aminated monoclinic HfO2(001), with 3.8 bridging NH2 and 3.8 bridging OH per nm², reaction MoOCl4 → MoOCl3* + Cl*, 1.06 nm² cell; r2SCAN+rVV10 (remark: not checked against measurements; the slab has a lower form); final-state energy with products adsorbed, relative to reactants at infinite separation: -1.74 eV
clean tungsten (110) surface, reaction MoCl5 → MoCl4* + Cl* at a full inhibitor layer of CF3C2H4SH (bound by CF3C2H4SH → C3H4SF3* + ½ H2; 6.1 per nm²), at a gas pressure of 10 Pa, in a 1.48 nm² simulation cell; transition-state theory on optB88-vdW//r2SCAN+rVV10 (remark: not checked against measurements; an inhibitor lifts off the surface, over an unknown barrier; from a constrained structure, not a true saddle; includes a rearrangement of the surface; the final products' energy is unknown; the inhibitors move aside, over an unknown barrier; the top may be a constrained point on the way into the layer; with estimated vibrations); log10 of the site-normalized net reaction rate in s⁻¹ at 250 °C, with competing channels neglected: -34.3; log10 of the site-normalized net reaction rate in s⁻¹ at 400 °C, with competing channels neglected: -27.0; log10 of the site-normalized net reaction rate in s⁻¹ at 550 °C, with competing channels neglected: -22.3
(101) face of α-cristobalite (SiO2) bearing 4.9 chlorine atoms per square nanometer, reaction Cl* + HfCp(NMe2)3 → NMe2* + Hf(C5H5)Cl(NMe2)2 (HfCp(NMe2)3 = (cyclopentadienyl)tris(dimethylamido)hafnium), simulation cell cross-section 1.63 nm²; r2SCAN+rVV10; lower bound on the imaginary frequency of the transition state: 75 cm^-1; zero-point correction to the TS energy referenced to the separated reactants: 0.07 eV
clean ruthenium (0001) surface, bis(hexafluoroacetylacetonato)copper adsorbed on a full inhibitor layer of (dimethylamino)trimethylsilane (bound by SiMe3(NMe2) → SiC5H14N* + ½ H2; 1.9 per nm²), less one molecule per cell,, simulation cell cross-section 1.57 nm²; transition-state theory on r2SCAN+rVV10 (remark: not checked against measurements; with estimated vibrations); Ea(molecular desorption, 250 °C) in the Arrhenius rate law: 3.76 eV; lg(A/s⁻¹) for desorption of the undissociated molecule, T = 250 °C: 21.3; base-10 logarithm of the rate constant for desorption of the intact molecule in s⁻¹ at 150 °C: -23.5; base-10 logarithm of the rate constant for desorption of the intact molecule in s⁻¹ at 250 °C: -14.9; base-10 logarithm of the rate constant for desorption of the intact molecule in s⁻¹ at 350 °C: -9.1
TiN(100) (clean surface), reaction [C5H4N]* + Mo(cht)(CO)3 → [C5H4N]Mo(cht)(CO)2* + CO (Mo(cht)(CO)3 = tricarbonyl(cycloheptatriene)molybdenum) at a full inhibitor layer of pyridine (bound by pyridine → C5H4N* + ½ H2; 4.5 per nm²), less one molecule per cell,, simulation cell cross-section 1.78 nm²; r2SCAN+rVV10 (remark: a spectator ligand has slipped on or left its metal); interatomic distance between the reacting molybdenum and nitrogen atoms at the transition state: 2.49 angstrom; interatomic distance between the reacting molybdenum and carbon atoms at the transition state: 3.36 angstrom
clean copper (111) surface, reaction HfCp(NMe2)3 → C11H22HfN3* + H* (by C-H scission; HfCp(NMe2)3 = (cyclopentadienyl)tris(dimethylamido)hafnium) at a full inhibitor layer of butanoic acid (bound by nPrCOOH → C4H7O2* + ½ H2; 6.1 per nm²), less one molecule per cell,, at a gas pressure of 10 Pa, in a 1.48 nm² simulation cell; transition-state theory on rev-vdW-DF2//r2SCAN+rVV10 (remark: not checked against measurements; a higher saddle may lie on the way; an unconfirmed saddle; the inhibitors move aside, over an unknown barrier; with estimated vibrations); Arrhenius activation energy at 250 °C, relative to the adsorbed state: 2.95 eV; log10 of the rate constant from the adsorbed state in s⁻¹ at 250 °C: -15.7; base-10 logarithm of the reactive sticking coefficient, 250 °C: -30.9
bare Rh(111), HfCl4 adsorbed on a full inhibitor layer of aniline (bound by aniline → C6H6N* + ½ H2; 3.0 per nm²), less one molecule per cell,, 0.99 nm² cell; rev-vdW-DF2//r2SCAN+rVV10 (remark: not checked against measurements; its electronic state is in doubt; r2SCAN+rVV10's magnetism here may be an artefact; the inhibitors move aside, over an unknown barrier); molecular adsorption energy (negative if bound): -1.55 eV
a-Al2O3 slab with 7.2 surface OH per nm², reaction [C2H5O]* + MoF6 → F* + [C2H5O]MoF5 at a full inhibitor layer of ethanol (bound by EtOH + OH* → C2H5O* + H2O; 5.4 per nm²), at a gas pressure of 10 Pa, in a 1.11 nm² simulation cell; transition-state theory on HSE06-D3(BJ)//r2SCAN+rVV10 (remark: not checked against measurements; a higher saddle may lie on the way; from a constrained structure, not a true saddle; one patch of a glass that a learned potential made; the slab has a lower form; with estimated vibrations); log10 of the site-normalized net reaction rate in s⁻¹ at 250 °C, with competing channels neglected: -0.6; log10 of the site-normalized net reaction rate in s⁻¹ at 400 °C, with competing channels neglected: -0.8; log10 of the site-normalized net reaction rate in s⁻¹ at 550 °C, with competing channels neglected: -0.9